First-principles data

MgZn4Te5 (R3m), (11-20) surface, 4.3 Å film / WC / conduction band minimum below the vacuum level 3.20 eV
Sb4SeTe5 (C2/m), (010) surface, 8.5 Å film / revPBE (remark: doubtful: it includes the strain energy of another functional's geometry) / surface formation energy 0.24 J/m^2
GaAl4P3Sb2 (R3m) / SevenNet-0+D3(BJ) (machine-learned potential) (remark: without LO-TO splitting) / highest-frequency Γ mode without LO–TO splitting 443 1/cm
CuAu-ordered GaSb0.5As0.5 (P-4m2) / DFT (PBE) / θD from elastic constants 275.5 K
PdNi7Ge4Si4 (Pm) / PET-OMat-S (machine-learned potential) / heat of formation -0.38 eV/atom
Na5LiC6 (Imm2) / r2SCAN meta-GGA / a-axis length 5.321 Å / length of lattice vector b 12.15 Å / c 6.192 Å / density 1.608 g/cm³ / avg. NN distance rNN 1.896 Å / shortest interatomic contact 1.252 Å
(111)-oriented vacancy-ordered double perovskite Rb2SnBr6 surface, 12.3 Å film / DFT (PBEsol) / surface formation energy 0.06 J/m^2
(001)-oriented B19 TiPt surface (Pmma), 9.6 Å film / DFT (PBEsol) / surface formation energy 2.00 J/m^2
(11-20)-oriented AuCuSn2 surface (P-3m1), 8.5 Å film / DFT (PBE) (remark: doubtful: it includes the strain energy of another functional's geometry) / surface formation energy 0.65 J/m^2
InGa2As3 (Imm2), Si substituting for As (next to 3 Ga and 1 In), 1 in 15 / SevenNet-0 (machine-learned potential) / energy of substitution 0.84 eV
L12 AlCu3 / DFT (PBEsol) / D(E) averaged from about 0.4 eV below to about 0.4 eV above EF 0.311 states/eV per atom
Cu3AsSe4 (I-42m), Ge substituting for As, 1 in 4 / DFT (PBEsol) / a-axis length 5.524 Å / c 10.98 Å / mean dopant–neighbour distance over the 4 closest atoms 2.419 Å / ΔV_atom/V_atom -0.502 %
ordered Ta0.5Nb0.5Ru (P4/mmm) / PET-MAD-S 1.6 (machine-learned potential) / volume 15.9 Å^3/atom
ordered Mg0.5Zn0.5O (R-3m), neutral V_Mg defect, under -1.5% of biaxial strain in the (0001) plane ({111} on the underlying cubic axes), 28-atom cell / DFT (PBEsol) (remark: doubtful: the moment doesn't fit the electron count, so bands are partly filled on this k-mesh) / net spin magnetisation per cell 1.736 Bohr magnetons / largest on-site spin moment 0.148 Bohr magnetons
Sb3N5 (Cmcm) / DFT (PBEsol) / volume 13.7 Å^3/atom
(111)-oriented VAg3 surface (Pm-3m), 9.5 Å film / DFT (PBE) / avg. NN distance rNN 2.859 Å / geometric slab thickness excluding atomic radii 7.175 Å / shortest interatomic contact 2.849 Å